Calculated properties

According to vdW-DF-cx, CdCrSi<sub>4</sub>O<sub>10</sub> (space group #130) (remark: doubtful: it includes the strain energy of another functional's geometry) has a formation energy from the elements of -2.37 eV/atom.

According to r2SCAN, Sn<sub>3</sub>Hf<sub>3</sub>C<sub>4</sub>Ge<sub>2</sub> (space group #25) has a formation energy from the elements of 0.12 eV/atom.

At the SevenNet-l3i5+D3(BJ) (machine-learned potential) level, Zn<sub>2</sub>SnGeP<sub>4</sub> (space group #5) (atomic ordering with C2 symmetry) shows a formation energy from the elements of -0.18 eV/atom.

According to GAM, Ti<sub>4</sub>InSnC<sub>2</sub> (space group #187) has a formation energy from the elements of -0.40 eV/atom.

At the PET-OMat-S (machine-learned potential) level, CsRbPtCl4Br2 (space group I-4m2) shows a formation energy from the elements of -1.36 eV/atom.

At the optB88-vdW level, TiNbMn<sub>4</sub> (space group #216) (remark: doubtful: it includes the strain energy of another functional's geometry) shows a formation energy from the elements of -0.23 eV/atom.

At the LDA level, Mn<sub>2</sub>HfZr<sub>2</sub>S<sub>8</sub> (space group #12) (remark: doubtful: it includes the strain energy of another functional's geometry) shows a formation energy from the elements of -1.24 eV/atom.

At the PET-MAD-S 1.6+D3(BJ) (machine-learned potential) level, C7H4I2Se (space group P21/m) shows a formation energy from the elements of 0.19 eV/atom.

According to PBEsol, Y<sub>3</sub>Si<sub>5</sub>N<sub>9</sub>O (space group #57) has a formation energy from the elements of -1.66 eV/atom.

According to WC, MgHg<sub>2</sub>Se<sub>3</sub> (space group #9) (remark: doubtful: it includes the strain energy of another functional's geometry) has a formation energy from the elements of -0.52 eV/atom.

According to SevenNet-l3i5 (machine-learned potential), CaTiF6 (space group R-3) has a formation energy from the elements of -3.70 eV/atom.

At the MS0 level, Ca5Ga2As4 (space group Cmce) (remark: doubtful: it includes the strain energy of another functional's geometry) shows a formation energy from the elements of -0.85 eV/atom.